Relaxed structures from a DFT study of one Cl2 molecule in amorphous TiSi2O6

They can include metastable forms, forms that only their symmetry keeps from distorting, and reference structures, such as a clean host or a free molecule. Many lattices were held, and may come from another functional. Learned potentials proposed many of the starting structures, and made any amorphous part.

A cell of the film with one added Cl2 (2 Cl, 72 O, 24 Si and 12 Ti atoms), relaxed in r2SCAN+rVV10:
110
Lattice="11.3747 0.2908 -0.1007 0.285 11.7383 -0.0142 -0.1017 -0.0138 11.7786" pbc="T T T"
O 7.692 3.021 -0.016
O 10.236 3.683 0.076
O 2.392 9.348 0.177
Si 0.81 9.774 0.244
O 11.296 8.712 0.292
O 2.37 5.098 0.621
O 4.636 10.939 0.613
O 10.723 6.196 0.692
O 8.695 7.91 0.656
O 9.44 1.185 0.763
Si 9.085 2.785 0.769
Si 3.912 9.496 0.756
Ti 6.325 11.573 0.886
Si 10.287 7.706 1.024
O 5.857 1.478 1.647
O 4.204 3.495 1.586
O 6.459 7.55 1.633
O 0.542 10.661 1.561
Si 2.907 4.39 1.956
Ti 10.437 0.419 2.092
O 8.924 3.18 2.324
O 3.976 9.139 2.306
O 7.156 10.836 2.324
Si 5.3 2.735 2.496
Ti 7.984 7.343 2.473
O 1.746 3.436 2.553
O 10.04 7.874 2.637
O 11.331 1.806 2.698
O 6.436 3.781 2.937
O 8.242 5.635 2.879
O 3.337 5.503 3.058
Si 7.984 4.088 3.264
O 9.679 11.434 3.388
Si 1.118 2.335 3.539
Si 4.249 9.764 3.774
O 4.607 11.352 3.81
Ti 7.929 11.55 3.831
O 4.607 2.217 3.869
O 2.204 1.222 3.996
O 8.008 8.118 4.203
O 5.466 8.896 4.373
Si 3.735 0.999 4.459
O 7.3 1.442 4.553
Ti 10.205 8.055 4.604
O 0.505 8.428 4.587
O 2.86 9.621 4.551
O 0.449 3.046 4.833
O 8.355 3.777 4.815
Ti 3.503 5.666 4.857
Si 6.909 8.934 5.113
O 7.445 10.463 5.173
O 10.433 6.417 5.263
Si 1.918 8.579 5.343
O 2.66 7.145 5.438
O 2.646 4.233 5.52
O 5.194 5.616 5.502
Si 7.732 2.539 5.684
O 3.79 0.983 6.075
Si 1.3 3.549 6.118
O 9.702 8.938 6.124
O 6.497 3.119 6.548
O 6.712 8.33 6.59
O 8.784 1.822 6.713
Si 10.707 6.001 6.848
O 1.732 9.229 6.808
O 1.667 2.281 7.033
O 0.468 4.581 7.012
Ti 5.744 4.726 7.001
O 4.31 9.821 7.242
Si 2.837 1.228 7.374
O 9.357 5.552 7.577
O 11.247 7.377 7.556
Si 10.147 8.589 7.658
Si 2.764 10.009 7.77
O 2.432 11.582 7.815
O 4.223 4.33 7.91
Ti 5.711 8.949 7.97
O 6.772 5.657 8.098
Si 8.775 1.523 8.304
O 10.789 9.884 8.356
O 8.886 8.04 8.517
O 3.69 1.82 8.609
O 10.098 0.708 8.783
O 4.709 7.662 8.827
O 7.459 0.676 8.867
Ti 8.293 6.335 8.901
O 6.53 10.182 8.985
O 8.451 2.867 9.165
Si 4.042 3.308 9.15
O 2.645 9.356 9.253
Si 10.469 10.981 9.487
O 5.479 3.171 9.896
Ti 3.465 7.956 10.041
Si 7.458 11.046 10.023
O 2.904 3.874 10.135
Ti 7.01 2.314 10.205
O 2.456 6.492 10.23
O 7.004 7.294 10.248
O 9.042 10.664 10.183
O 9.193 5.625 10.33
O 0.442 4.802 10.504
O 0.261 10.573 10.704
Si 2.014 5.039 10.805
O 6.573 0.58 11.001
Si 10.423 5.141 11.227
Cl 0.847 1.875 11.376
O 6.978 10.051 11.441
O 4.613 8.445 11.534
Cl 2.499 0.816 11.664
Ti 6.778 8.211 11.66

A cell of the film with one added Cl2 (2 Cl, 72 O, 24 Si and 12 Ti atoms), relaxed in r2SCAN+rVV10:
110
Lattice="11.3747 0.2908 -0.1007 0.285 11.7383 -0.0142 -0.1017 -0.0138 11.7786" pbc="T T T"
O 7.665 3.144 0.084
O 10.261 3.833 0.2
O 2.318 9.447 0.157
Si 0.751 9.872 0.21
O 11.217 8.835 0.288
O 4.496 11.077 0.501
O 9.546 1.333 0.596
O 2.72 5.064 0.61
O 8.672 7.958 0.688
Si 3.847 9.597 0.663
Si 9.106 2.895 0.793
O 10.808 6.324 0.8
Ti 6.239 11.461 0.865
Si 10.268 7.81 1.067
O 0.475 10.795 1.495
O 4.333 3.189 1.612
O 6.431 7.45 1.598
Si 3.135 4.262 1.936
Ti 10.368 0.556 2.023
O 6.188 1.256 2.084
O 3.986 9.186 2.194
O 6.824 10.495 2.211
O 8.909 3.132 2.385
O 1.83 3.46 2.453
Ti 7.95 7.327 2.472
O 11.317 1.946 2.592
Si 5.429 2.598 2.655
O 10.002 7.979 2.672
O 8.281 5.619 2.866
O 9.207 11.652 2.931
O 6.448 3.774 3.041
O 3.63 5.305 3.076
Si 8.01 4.092 3.321
Si 1.138 2.403 3.446
Ti 7.546 11.746 3.546
Si 4.212 9.692 3.706
O 4.519 11.293 3.831
O 2.204 1.266 3.893
O 4.647 2.144 4.002
O 7.96 8.069 4.199
O 5.416 8.824 4.321
O 2.814 9.411 4.433
Si 3.67 0.952 4.474
Cl 0.361 10.906 4.505
O 0.591 7.988 4.634
Ti 10.189 7.961 4.617
O 7.278 1.467 4.688
O 0.516 3.139 4.748
O 8.354 3.816 4.883
Ti 3.672 5.531 4.881
O 7.351 10.54 4.887
Si 6.881 9.004 4.998
O 10.205 6.327 5.326
Si 1.988 8.359 5.34
O 2.857 7.01 5.496
Cl 10.348 0.575 5.636
O 2.756 4.136 5.558
O 5.324 5.561 5.596
Si 7.708 2.591 5.755
O 3.636 0.882 6.079
Si 1.333 3.554 6.085
O 9.742 8.995 6.053
O 6.751 8.535 6.535
O 6.489 3.129 6.664
O 8.79 1.99 6.839
O 1.76 9.106 6.755
O 0.522 4.636 6.94
Si 10.68 5.973 6.872
O 1.569 2.256 7.016
Ti 5.763 4.722 7.151
O 4.262 9.903 7.202
Si 2.701 1.164 7.375
O 11.215 7.389 7.508
Si 10.13 8.617 7.6
O 9.428 5.47 7.729
Si 2.711 9.962 7.735
O 2.274 11.517 7.811
Ti 5.721 9.101 7.894
O 4.209 4.3 8
O 6.829 5.618 8.239
O 10.752 9.918 8.317
Si 8.765 1.634 8.418
O 8.857 8.046 8.433
O 3.612 1.736 8.581
O 4.831 7.717 8.731
O 10.078 0.768 8.804
O 7.443 0.781 8.935
Ti 8.355 6.352 8.972
O 6.506 10.312 8.958
Si 3.992 3.201 9.165
O 2.64 9.262 9.204
O 8.465 2.948 9.319
Si 10.438 11.018 9.452
O 5.413 3.062 9.942
Ti 3.57 7.907 9.947
Si 7.442 11.122 10.034
O 2.828 3.699 10.154
O 2.657 6.379 10.168
O 9.016 10.687 10.155
Ti 7.004 2.366 10.325
O 7.025 7.283 10.315
O 9.326 5.796 10.422
O 0.249 10.643 10.644
O 0.556 4.859 10.679
Si 2.152 4.991 10.842
O 6.621 0.631 11.099
Si 10.516 5.257 11.346
O 6.92 10.083 11.39
O 4.577 8.531 11.468
Ti 6.758 8.223 11.69

A cell of the film with one added Cl2 (2 Cl, 72 O, 24 Si and 12 Ti atoms), relaxed in r2SCAN+rVV10:
110
Lattice="11.3747 0.2908 -0.1007 0.285 11.7383 -0.0142 -0.1017 -0.0138 11.7786" pbc="T T T"
O 7.741 3.169 0.03
O 11.052 8.976 0.082
O 2.305 9.65 0.091
Si 0.7 9.962 0.13
O 10.324 3.891 0.2
O 4.53 11.208 0.489
O 9.599 1.369 0.613
O 2.608 4.638 0.623
O 8.621 7.991 0.641
O 10.785 6.438 0.711
Si 3.817 9.761 0.665
Si 9.166 2.936 0.761
Ti 6.293 11.47 0.843
Si 10.23 7.922 1.004
O 4.352 2.863 1.537
O 0.397 10.772 1.494
O 6.393 7.48 1.576
Si 3.118 3.86 1.923
Ti 10.289 0.505 2.052
O 6.296 1.185 2.135
O 3.946 9.405 2.215
O 6.875 10.455 2.176
O 8.971 3.166 2.35
Ti 7.924 7.358 2.433
Cl 1.348 8.234 2.365
O 1.834 3.088 2.527
Cl 2.601 6.691 2.531
O 9.921 8.073 2.627
Si 5.474 2.503 2.664
O 8.245 5.637 2.789
O 11.262 1.671 2.948
O 6.461 3.733 2.949
O 3.744 4.86 3.058
O 9.272 11.504 3.063
Si 8.011 4.105 3.245
Ti 7.551 11.667 3.568
Si 1.134 2.176 3.656
Si 4.188 9.758 3.766
O 4.641 2.144 4.012
O 4.654 11.31 3.957
O 2.211 1.081 4.169
O 7.898 8.049 4.193
O 5.345 8.776 4.308
O 2.799 9.566 4.541
Si 3.755 0.937 4.609
O 7.279 1.45 4.63
Ti 10.064 8.111 4.643
O 8.363 3.831 4.8
Ti 3.49 5.683 4.781
O 0.346 8.504 4.847
O 0.551 3.048 4.885
O 7.274 10.492 4.915
Si 6.803 8.951 5.013
O 10.329 6.454 5.26
Si 1.858 8.573 5.42
O 5.105 5.742 5.531
O 2.557 7.114 5.473
O 2.679 4.312 5.581
Si 7.711 2.606 5.671
O 3.807 0.94 6.213
Si 1.345 3.606 6.183
O 9.475 8.958 6.153
O 6.474 3.23 6.507
O 6.656 8.457 6.539
O 8.771 1.978 6.735
Si 10.66 6.058 6.838
O 1.734 9.275 6.86
O 0.447 4.655 6.995
Ti 5.721 4.808 7.004
O 1.748 2.37 7.139
O 4.275 9.918 7.279
Si 2.844 1.233 7.486
O 11.156 7.462 7.53
O 9.338 5.591 7.612
Si 10.027 8.649 7.66
Si 2.739 10.046 7.838
O 4.254 4.298 7.924
Ti 5.714 9.07 7.942
O 2.377 11.617 7.935
O 6.758 5.696 8.123
Si 8.734 1.678 8.312
O 10.68 9.968 8.312
O 8.804 8.08 8.569
O 10.054 0.834 8.72
O 3.784 1.76 8.686
O 4.775 7.732 8.814
O 7.414 0.84 8.888
Ti 8.286 6.358 8.947
O 6.547 10.324 8.917
O 8.431 3.005 9.206
Si 4.071 3.281 9.163
O 2.626 9.296 9.276
Si 10.415 11.112 9.414
O 5.46 3.249 10
O 2.804 3.777 10.007
Ti 3.542 7.948 10.047
Si 7.434 11.183 9.997
O 9.014 10.804 10.162
Ti 7.02 2.426 10.278
O 6.941 7.258 10.326
O 9.278 5.749 10.364
O 2.695 6.416 10.477
O 0.537 4.926 10.619
O 0.246 10.798 10.59
Si 2.126 4.945 10.871
O 6.612 0.687 11.067
Si 10.502 5.317 11.3
O 6.916 10.122 11.345
O 4.547 8.646 11.522
Ti 6.722 8.254 11.673

A cell of the film with one added Cl2 (2 Cl, 72 O, 24 Si and 12 Ti atoms), relaxed in r2SCAN+rVV10:
110
Lattice="11.3747 0.2908 -0.1007 0.285 11.7383 -0.0142 -0.1017 -0.0138 11.7786" pbc="T T T"
O 7.763 3.042 -0.056
O 2.398 9.304 0.071
O 10.314 3.759 0.225
Si 0.851 9.815 0.16
O 11.261 8.838 0.34
O 4.51 11.027 0.416
O 9.614 1.216 0.566
O 2.536 5.21 0.59
Si 3.917 9.533 0.611
Si 9.151 2.777 0.736
O 10.867 6.286 0.693
O 8.726 7.897 0.654
Ti 6.208 11.579 0.795
Si 10.319 7.752 1.038
O 0.717 10.82 1.408
O 5.831 1.517 1.502
O 6.482 7.438 1.572
O 4.094 3.425 1.689
Ti 10.516 0.466 1.964
Si 2.9 4.477 1.972
O 4.071 9.154 2.146
O 8.843 2.968 2.317
O 6.862 10.839 2.312
Ti 8.005 7.216 2.417
Si 5.286 2.682 2.474
O 1.597 3.662 2.479
O 11.316 1.92 2.595
O 8.328 5.494 2.74
O 10.047 7.849 2.651
O 6.401 3.764 2.891
O 9.515 11.361 2.931
O 3.381 5.536 3.108
Si 7.968 3.989 3.209
Si 1.077 2.479 3.438
Si 4.225 9.626 3.678
Ti 7.889 11.505 3.681
O 2.26 1.441 3.814
O 4.352 11.232 3.832
O 4.761 2.032 3.862
O 7.977 7.909 4.165
O 5.492 8.84 4.28
Si 3.681 0.969 4.403
O 2.862 9.155 4.367
Cl 0.685 10.921 4.547
O 7.361 1.349 4.556
Ti 10.223 7.83 4.6
O 0.614 7.879 4.668
O 0.432 3.104 4.788
O 8.296 3.734 4.781
Ti 3.618 5.506 4.914
Si 6.934 8.844 5.01
O 7.545 10.343 5.002
O 10.245 6.208 5.33
Si 2.004 8.251 5.385
O 2.745 4.035 5.481
O 5.321 5.468 5.516
Cl 10.491 0.485 5.592
Si 7.716 2.485 5.659
O 2.828 6.902 5.716
O 3.678 0.956 6.016
O 9.751 8.878 6.017
Si 1.329 3.497 6.08
O 6.736 8.322 6.519
O 6.489 3.006 6.567
O 8.803 1.855 6.723
O 1.799 9.116 6.731
Si 10.732 5.905 6.885
O 1.567 2.201 7.003
O 0.599 4.6 6.976
Ti 5.796 4.628 7.062
O 4.338 9.825 7.161
Si 2.758 1.169 7.337
O 11.259 7.335 7.491
Si 10.151 8.539 7.57
O 9.487 5.397 7.743
Si 2.79 9.942 7.693
O 2.383 11.498 7.759
O 4.233 4.283 7.936
Ti 5.752 8.962 7.889
O 6.864 5.538 8.141
Si 8.792 1.522 8.312
O 10.763 9.854 8.261
O 8.893 7.96 8.415
O 3.622 1.762 8.567
O 10.115 0.689 8.743
O 4.803 7.631 8.728
O 7.485 0.663 8.847
Ti 8.361 6.269 8.947
O 6.568 10.164 8.946
Si 4.028 3.224 9.143
O 8.482 2.861 9.17
O 2.698 9.277 9.172
Si 10.479 10.945 9.409
O 5.472 3.062 9.868
Ti 3.547 7.889 9.941
Si 7.486 11.016 10.004
O 2.553 6.406 10.097
O 9.068 10.618 10.137
Ti 7.043 2.291 10.206
O 2.919 3.764 10.18
O 7.056 7.254 10.252
O 9.269 5.653 10.418
O 0.523 4.754 10.564
O 0.306 10.549 10.585
Si 2.099 5.013 10.795
O 6.626 0.56 10.977
Si 10.514 5.166 11.298
O 4.65 8.462 11.427
O 6.974 10.041 11.421
Ti 6.8 8.188 11.644

A cell of the film with one added Cl2 (2 Cl, 72 O, 24 Si and 12 Ti atoms), relaxed in r2SCAN+rVV10:
110
Lattice="11.8276 0.0643 -0.23 0.0642 11.7037 0.0183 -0.2289 0.0183 12.0015" pbc="T T T"
Ti 2.116 4.793 -0.004
O 10.589 4.461 0.16
Ti 5.353 7.581 0.241
Si 2.925 9.489 0.238
O 2.632 11.074 0.344
O 6.542 0.443 0.481
O 7.052 8.27 0.512
Ti 5.297 4.229 0.6
O 9.115 0.493 0.945
O 3.945 6.702 1.24
O 6.342 5.655 1.3
O 2.574 1.799 1.362
Si 2.104 0.267 1.592
Si 7.654 0.203 1.66
O 2.646 8.865 1.742
O 0.486 0.207 1.756
Ti 10.728 1.089 1.848
O 2.113 4.36 1.765
O 4.571 3.4 2.015
Ti 10.32 4.495 1.954
Ti 7.059 8.714 2.215
O 10.808 2.814 2.341
Si 2.985 3.083 2.266
O 7.68 10.421 2.306
O 8.571 4.75 2.358
Si 3.718 7.829 2.392
O 5.245 8.503 2.415
Si 7.286 5.686 2.662
O 7.363 1.252 2.87
O 11.368 5.66 2.872
O 2.911 11.424 2.933
O 7.767 7.215 2.976
O 10.12 0.404 3.429
O 2.757 2.783 3.822
O 6.412 5.164 3.927
O 3.388 7.423 3.915
O 5.203 0.225 3.955
Si 6.481 1.191 4.228
Si 3.783 11.346 4.28
O 10.691 8.105 4.445
O 0.628 1.348 4.514
Ti 11.091 6.315 4.535
O 6.108 2.688 4.681
O 3.776 9.844 4.838
Ti 11.183 0.27 4.868
O 0.355 10.332 4.892
Si 2.083 1.873 4.967
O 9.67 5.354 5.083
Si 6.238 4.205 5.218
Si 3.781 8.283 5.252
O 3.042 0.625 5.355
Si 11.198 9.316 5.384
O 7.305 0.548 5.473
O 5.281 7.942 5.785
O 10.049 10.382 5.89
O 4.882 4.507 6.07
O 0.535 6.051 6.051
O 7.494 4.444 6.234
O 1.884 2.758 6.264
O 2.753 7.892 6.427
Si 9.05 4.836 6.491
O 10.814 0.992 6.645
O 6.141 10.233 6.64
O 0.092 8.581 6.9
Si 6.162 8.661 6.941
Si 6.843 11.659 6.907
O 9.858 3.539 7.007
O 7.652 8.017 6.952
Ti 1.25 7.276 7.216
O 5.697 0.935 7.564
Si 4.467 4.535 7.644
O 9.276 6.056 7.562
Ti 9.927 11.337 7.561
Si 2.177 2.843 7.833
O 8.142 11.427 7.837
O 2.881 4.309 7.957
Ti 10.787 2.521 8.179
O 4.721 6 8.202
Si 8.329 7.196 8.202
O 3.274 1.759 8.359
O 5.302 3.378 8.438
O 5.568 8.402 8.452
O 10.723 10.064 8.539
Si 4.874 1.813 8.639
O 0.753 2.67 8.552
Cl 1.608 10.931 8.63
Cl 3.476 10.274 8.673
O 7.177 6.415 9.031
O 1.208 7.2 9.05
O 10.147 0.926 9.103
Si 5.643 6.913 9.126
O 8.98 8.259 9.215
O 10.376 3.486 9.675
Si 10.108 9.257 9.81
O 5.211 1.294 10.137
O 7.814 1.357 10.546
O 11.181 8.28 10.503
O 5.158 6.789 10.646
Si 0.867 7.651 10.576
Ti 9.42 0.614 10.812
O 9.568 10.467 10.781
O 1.791 8.87 11.085
Si 11.002 3.367 11.16
Si 6.353 1.538 11.256
O 0.783 3.537 11.342
O 3.623 4.447 11.529
O 1.115 6.381 11.55
O 10.621 1.837 11.699
O 6.182 3.042 11.851
O 4.235 9.131 11.863

A cell of the film with one added Cl2 (2 Cl, 72 O, 24 Si and 12 Ti atoms), relaxed in r2SCAN+rVV10:
110
Lattice="11.8276 0.0643 -0.23 0.0642 11.7037 0.0183 -0.2289 0.0183 12.0015" pbc="T T T"
O 6.411 3.06 -0.101
Ti 2.078 4.72 -0.015
O 4.484 9.129 -0.014
O 10.612 4.427 0.196
Ti 5.356 7.57 0.324
Si 2.921 9.414 0.327
O 2.528 10.987 0.387
O 6.497 0.48 0.55
Ti 5.272 4.253 0.625
O 7.052 8.268 0.581
O 9.073 0.492 0.999
O 2.589 1.743 1.337
O 6.329 5.676 1.335
O 3.934 6.673 1.304
Si 2.071 0.235 1.623
Si 7.613 0.215 1.72
O 0.462 0.218 1.822
O 2.07 4.296 1.753
O 2.644 8.824 1.843
Ti 10.685 1.073 1.898
O 4.547 3.394 2.021
Ti 10.304 4.475 1.984
Si 2.967 3.035 2.248
Ti 7.058 8.706 2.285
O 10.768 2.794 2.397
O 8.552 4.736 2.378
O 7.633 10.43 2.361
Si 3.72 7.78 2.476
O 5.251 8.447 2.499
Si 7.277 5.681 2.699
O 7.346 1.259 2.941
O 11.336 5.641 2.914
O 2.905 11.4 2.948
O 7.776 7.2 3.03
O 10.106 0.376 3.481
O 2.723 2.726 3.796
O 5.191 0.201 3.987
O 6.388 5.149 3.95
O 3.389 7.374 3.998
Si 6.446 1.192 4.288
Si 3.769 11.325 4.3
O 10.693 8.12 4.457
O 0.595 1.357 4.62
Ti 11.062 6.322 4.568
O 6.04 2.685 4.733
Ti 11.148 0.266 4.938
O 3.737 9.825 4.862
Si 2.076 1.87 4.991
O 0.357 10.335 4.996
O 9.62 5.404 5.133
Si 6.194 4.207 5.254
Si 3.751 8.274 5.318
O 3.027 0.613 5.364
Si 11.176 9.307 5.441
O 7.257 0.562 5.548
O 5.243 7.964 5.881
O 10.026 10.375 5.939
O 4.847 4.54 6.111
O 0.514 6.024 6.071
O 1.971 2.814 6.255
O 7.452 4.443 6.265
Si 8.995 4.872 6.534
O 2.703 7.912 6.485
O 10.7 1.019 6.675
O 6.029 10.284 6.725
O 0.019 8.521 6.957
Si 6.794 11.68 6.986
O 9.822 3.587 7.05
O 7.589 8.108 7.076
Si 6.081 8.717 7.051
Ti 1.21 7.243 7.256
O 9.182 6.088 7.611
Ti 9.887 11.328 7.617
O 5.686 0.989 7.655
Si 4.436 4.585 7.687
Si 2.163 2.896 7.839
Cl 1.777 11.028 7.764
O 8.099 11.389 7.892
O 2.845 4.369 7.999
Ti 10.742 2.526 8.184
O 4.689 6.05 8.242
Si 8.274 7.239 8.286
O 3.26 1.832 8.403
O 0.709 2.698 8.49
O 5.279 3.443 8.496
O 5.461 8.453 8.546
O 10.714 10.065 8.584
Si 4.852 1.88 8.708
O 10.093 0.929 9.134
O 7.117 6.484 9.129
O 1.167 7.154 9.088
Si 5.575 6.962 9.201
O 8.995 8.247 9.304
O 10.352 3.466 9.706
Cl 1.7 11.354 9.72
Si 10.119 9.265 9.866
O 5.161 1.353 10.209
O 7.77 1.35 10.595
Si 0.851 7.586 10.624
O 11.212 8.318 10.57
O 5.086 6.798 10.719
Ti 9.385 0.61 10.843
O 9.566 10.469 10.836
Si 10.989 3.325 11.182
O 1.875 8.699 11.17
Si 6.323 1.565 11.317
O 0.776 3.441 11.331
O 3.602 4.432 11.538
O 1.017 6.28 11.565
O 10.592 1.807 11.736

A cell of the film with one added Cl2 (2 Cl, 72 O, 24 Si and 12 Ti atoms), relaxed in r2SCAN+rVV10:
110
Lattice="11.8276 0.0643 -0.23 0.0642 11.7037 0.0183 -0.2289 0.0183 12.0015" pbc="T T T"
Si 2.843 9.811 0.081
O 10.594 4.545 0.188
O 2.512 11.377 0.263
O 6.635 0.244 0.377
O 6.878 8.242 0.382
Ti 5.343 4.039 0.605
O 9.194 0.464 0.896
Cl 9.882 7.861 1.028
O 4.072 7.056 1.101
O 6.329 5.389 1.344
O 2.286 2.01 1.477
Cl 11.656 8.645 1.456
Si 7.734 0.105 1.579
Si 2.02 0.427 1.62
O 2.586 9.112 1.561
O 0.429 0.201 1.843
O 2.239 4.616 1.752
Ti 10.714 1.169 1.861
O 4.522 3.266 2.006
Ti 10.324 4.593 1.991
Ti 6.949 8.745 2.106
Si 3.73 8.169 2.244
O 7.817 10.331 2.238
O 10.794 2.902 2.337
Si 2.919 3.249 2.311
O 5.159 8.981 2.396
O 8.605 4.857 2.494
O 7.402 1.178 2.747
Si 7.202 5.641 2.706
O 7.477 7.231 2.932
O 2.986 11.562 2.85
O 11.394 5.643 3.015
O 10.104 0.535 3.458
O 3.329 7.641 3.71
O 5.296 0.165 3.925
O 2.673 3.07 3.884
O 6.378 5.149 4.008
Si 6.574 1.14 4.138
Si 3.823 11.449 4.225
O 0.681 1.438 4.497
O 6.191 2.638 4.546
O 10.734 8.141 4.513
Ti 11.077 6.346 4.648
O 0.384 10.417 4.747
Ti 11.231 0.353 4.839
O 3.684 9.977 4.858
Si 2.105 2.028 4.973
Si 3.809 8.381 5.088
O 3.149 0.821 5.248
Si 6.256 4.094 5.221
O 9.618 5.504 5.272
Si 11.311 9.401 5.337
O 7.448 0.572 5.383
O 5.359 8.037 5.448
O 10.172 10.453 5.886
O 4.875 4.246 6.068
O 0.545 6.109 6.141
O 1.879 2.79 6.344
O 7.493 4.314 6.263
O 2.914 7.835 6.307
O 6.349 10.211 6.444
O 10.929 1.061 6.636
Si 8.999 4.825 6.611
Si 6.177 8.65 6.706
O 0.341 8.753 6.814
Si 6.989 11.639 6.8
O 7.596 7.889 6.899
O 9.916 3.572 7.051
Ti 1.392 7.368 7.155
O 5.757 0.832 7.448
Ti 10.071 11.407 7.551
Si 4.587 4.39 7.66
O 9.06 5.946 7.8
O 8.267 11.464 7.769
Si 2.258 2.79 7.901
O 5.006 5.869 8.035
O 3.02 4.225 8.082
O 5.349 8.438 8.1
Ti 10.879 2.579 8.226
O 3.341 1.633 8.311
Si 8.256 7.265 8.264
O 5.406 3.231 8.466
O 10.943 10.16 8.509
Si 4.951 1.663 8.572
O 0.857 2.638 8.666
Si 5.504 7.065 8.955
O 1.427 7.314 8.978
O 9.069 8.418 9.025
O 10.239 0.991 9.107
O 7.071 6.833 9.287
O 10.456 3.562 9.699
Si 10.238 9.308 9.701
O 5.3 1.067 10.04
O 4.672 7.099 10.32
O 11.248 8.218 10.319
O 7.898 1.274 10.494
Si 0.995 7.786 10.47
O 9.721 10.486 10.726
Ti 9.532 0.627 10.812
O 1.737 9.157 10.92
Si 6.415 1.363 11.174
Si 11.05 3.463 11.202
O 0.822 3.709 11.39
O 3.721 4.52 11.538
O 1.354 6.584 11.492
O 10.684 1.917 11.719
O 4.169 9.548 11.697
O 6.178 2.837 11.798
Ti 4.938 7.929 11.881
Ti 1.994 4.959 11.964

A cell of the film with one added Cl2 (2 Cl, 72 O, 24 Si and 12 Ti atoms), relaxed in r2SCAN+rVV10:
110
Lattice="11.4199 -0.3749 0.1033 -0.3568 11.3142 0.1828 0.1033 0.1897 11.7594" pbc="T T T"
O 1.417 9.675 0.312
O 0.371 4.114 0.383
O 2.97 7.466 0.414
O 4.435 0.86 0.641
O 7.279 3.586 0.668
O 10.288 7.262 0.747
O 9.445 9.713 0.764
O 6.281 10.84 0.793
Si 2.778 9.007 0.862
O 9.089 1.163 0.965
Si 3.649 2.192 0.982
O 4.653 3.278 1.729
O 5.152 6.012 1.699
O 7.87 6.896 1.77
Si 0.655 4.612 1.893
O 2.435 1.782 1.965
O 2.221 5.13 2.003
Ti 9.159 10.943 2.004
Ti 6.769 2.942 2.237
O 10.934 5.288 2.421
Ti 9.714 6.656 2.381
Si 6.263 11.008 2.425
O 2.778 9.093 2.471
O 6.338 1.237 2.623
Ti 3.818 4.725 2.785
O 10.916 -0.031 2.903
O 0.587 3.326 2.903
Ti 6.718 6.319 2.953
O 5.117 10.082 3.024
O 7.71 10.538 2.986
O 8.418 2.872 3.181
Si 1.901 2.472 3.333
O 6.449 4.359 3.507
O 10.28 7.883 3.594
Si 3.668 9.755 3.65
O 8.539 5.763 3.835
O 3.084 3.433 3.879
O 6.396 7.659 4.125
O 4.342 5.737 4.197
O 2.925 11.042 4.23
Ti 8.131 4.089 4.409
O 1.513 1.409 4.511
Ti 11.396 -0.019 4.599
O 4.004 8.679 4.825
Cl 10.761 4.485 5.136
Si 10.703 8.135 5.138
O -0.072 9.998 5.166
Si 5.459 8.156 5.36
O 0.485 7.535 5.5
Ti 3.241 0.573 5.717
O 10.133 0.529 5.762
Si 4.144 5.71 5.813
O 4.973 0.179 6.032
Cl 0.345 3.548 6.128
O 2.575 5.973 6.053
O 9.381 8.05 6.102
O 8.071 3.546 6.152
O 6.189 9.338 6.214
O 5.114 6.903 6.341
O 4.617 4.347 6.524
O 3.063 2.214 6.589
Si 1.477 6.976 6.652
O 2.133 10.755 7.069
Si 5.434 10.444 7.154
Si 9.998 0.439 7.377
Si 4.082 3.12 7.44
O 2.23 8.154 7.427
Si 8.643 3.315 7.637
O 0.611 6.091 7.674
O 6.879 -0.045 7.847
O 9.078 1.732 7.816
Ti 8.936 8.414 7.831
O 5.312 2.179 7.911
O 9.718 4.461 8.038
Si 2.703 9.562 8.024
O 9.195 10.248 7.999
O 11.449 0.754 8.083
O 4.322 9.666 8.066
O 7.363 7.796 8.54
Si 10.666 5.659 8.609
O 10.002 7.135 8.577
O 7.457 3.379 8.722
O 3.429 3.732 8.811
Ti 6.536 1.386 8.939
O 2.092 9.668 9.509
Si 0.191 1.482 9.556
O 0.497 3.055 9.823
O 5.464 0.41 10.039
O 11.082 5.255 10.124
Si 7.33 7.332 10.12
O 1.287 0.514 10.228
Si 3.992 3.945 10.308
O 7.584 5.72 10.3
O 10.167 0.786 10.352
O 5.563 3.522 10.423
O 10.991 9.133 10.484
O 7.657 1.757 10.553
Ti 7.311 3.943 10.574
Si 1.02 10.211 10.575
Si 11.171 3.819 10.828
O 3.949 5.492 10.767
O 8.527 8.229 10.752
O 5.916 7.637 10.866
O 9.604 3.299 10.963
Si 9.133 1.718 11.163
O 3.172 3.047 11.38
Si 9.861 8.638 11.556
Si 4.985 11.252 11.745
Ti 4.608 6.792 11.81
O 4.144 9.895 11.895
